Simulation summary

Formula & Space group & System & Functional & Remark & Calculated band-gap energy [eV] \\
\hline
C$_{20}$H$_{17}$N$_{3}$O$_{3}$ & P1 & - & DD-RSH-CAM & - & 5.8 \\
Hf$_{3}$Pt$_{2}$NiAl$_{3}$ & P$\bar{6}$2m & ε_[0001] = +0.8%, uniaxial & PBEsol+DMFT & - & 0.0 \\
Mg$_{2}$ScPd$_{3}$ & P4/mmm & - & M06-SX & - & 0.0 \\
MnRhCoAl & P-43m & - & TM & - & 0.0 \\
Sc$_{3}$FeGa$_{3}$Ge$_{2}$ & P$\bar{6}$2m & - & PBEsol+DMFT & - & 0.0 \\
ordered CrTeBr$_{0.5}$I$_{0.5}$ & Pmm2 & without spin polarization & rev-vdW-DF2 & - & 0.0 \\
ordered Sn$_{0.75}$Si$_{0.25}$ & Imm2 & under 1.5 GPa & mBJ & doubtful: so small a gap may close between the k-points & 0.1 \\
RbPbGeO$_{3}$F & P$\bar{6}$m2 & - & GW (G0W0 from r2SCAN) & - & 5.0 \\